Calculated properties

When the etch step (*O)2Si(OH)2 + H2O(g) + H2O(g) → (*O)Si(OH)3 + *OH + H2O(g) (H2O breaking the Si-O back bond, with a second H2O as the proton's relay; once the site has reacted with 1 H2O) on amorphous SiO2 with 1.4 free OH per nm² (at the Si that starts bonded to O at 1.61, O at 1.62, O at 1.63 and O at 1.63 Å, whose 1.63 Å bond breaks, 1.45 nm² cell) is calculated with HSE06-D3(BJ)//r²SCAN+rVV10 with a ωB97M-V cluster correction (remark: not checked against measurements; one patch of a glass that a learned potential made; one site of one small amorphous model; the surface is metastable, as it has a lower form), the E(slab with both reactants co-adsorbed) − E(slab) − ΣE(isolated molecules) is -1.20 eV, the ΣE(isolated products) − ΣE(isolated reactants) is -0.12 eV and the energy of the adsorbed products relative to the separated reactants is -0.56 eV.

When the etch step (*N)2(*NH)SiF + HF(g) + NH3(g) → (*N)2SiF2···*NH2 + NH3(g) (HF adding across the Si-N back bond (to *NH), with NH3 as the proton's relay) on β-Si3N4(0001) with 6.0 × 10^14 cm⁻² NH2 and 6.0 × 10^14 cm⁻² NH (1.50 nm² cell) is calculated with ωB97M-V//r²SCAN+rVV10 with a CCSD(T) cluster correction (remark: not checked against measurements), the initial-state coadsorption energy E_coads for both molecules (negative values indicate binding) is -1.11 eV, the energy change of reaction, separated reactants to products after desorption is 0.28 eV, the reaction energy before product desorption, relative to the separated reactants is -0.14 eV and the desorption energy of the product molecule is 0.42 eV.